Simulation summary

When the (130) surface of Sr2La2O5 in Cmcm is calculated with r²SCAN (remark: with the H2O split), the ΔE_ads of H2O is -1.92 eV. We ran r²SCAN on the (100) surface of ZrSiO4 in I41/amd and found that its ΔE_ads of H2O is -1.04 eV. We ran r²SCAN on the La2Si3O9 (10-10) surface in P6_3/m (remark: with the H2O split) and found that its ΔE_ads of H2O is -1.53 eV.